Computed values

Crystal & System & Theory & Remark & Result \\
\hline
rupture of the Si–N linkage upon H₂PO₄⁻ attack on Si(NH₂)₃–N(SiH₃)₂ (a molecular model of silicon nitride) in aqueous media & microsolvated by 3 extra waters, 1 mol/L etchant, associative route & r2SCAN-D4/SMD//B3LYP-D4 & this method missed its lab check; probably overstates the barrier, as another protonated group would leave first; ωB97M-V's Si-N barriers are far below those from measured etch rates & Gibbs energy barrier at 25 °C (largest rise from the reactants or any minimum reached first, even off the path) 52.2 kJ/mol; log10 of the Eyring rate per bond in s⁻¹ (25 °C, 1 mol/L of etchant) 3.6 \\
cleavage of the In–P bond by aqueous OH⁻ in the In(OH)₂(H₂O)-PH₂ cluster model of InP & hydrolytic pathway, 1 M etchant, 3 added explicit waters & LC-ωPBE-D3(BJ)/SMD//B3LYP-D4 & this method missed its lab check; the metal has fewer neighbors than in many solids, so may react far more easily than its film; the metal may hold too few waters; ωB97M-V's barriers on metals are below measured ones & Gibbs energy barrier at 25 °C (largest rise from the reactants or any minimum reached first) 115.9 kJ/mol; log10 of the Eyring rate per bond in s⁻¹ (25 °C, 1 mol/L of etchant) -7.5 \\
the aqueous cleavage of the Si-N bond of Si(OH)3-NHSi(CH3)3 (a cluster model of SiCN) by HF2⁻ & 3 further explicit waters, etchant at 1 mol/L, associative path & ωB97M-V/SMD//B3LYP-D4 & this method missed its lab check; ωB97M-V's Si-N barriers are far below those from measured etch rates & Gibbs energy barrier at 25 °C (largest rise from the reactants or any minimum reached first) 44.6 kJ/mol; log10 of the Eyring rate per bond in s⁻¹ (25 °C, 1 mol/L of etchant) 5.0; log10 of the second-order Eyring rate constant per bond in L mol⁻¹ s⁻¹ (25 °C, dilute limit) 5.0 \\
the aqueous cleavage of the Ti-O bond of Ti(OH)3-OSi(OH)3 (a cluster model of a silicate of Ti) by H2O2 (keeping its O-O bond) & 3 further explicit waters, etchant at 1 mol/L, an alternative to the lowest path found, a path on which the metal first binds the new group & LC-ωPBE-D3(BJ)/SMD//B3LYP-D4 & this method missed its lab check; the metal has fewer neighbors than in many solids, so may react far more easily than its film; the metal may hold too few waters; ωB97M-V's barriers on metals are below measured ones; forms with a further bridge, which can be much lower, were left out & Gibbs energy barrier at 25 °C (largest rise from the reactants or any minimum reached first) 62.7 kJ/mol \\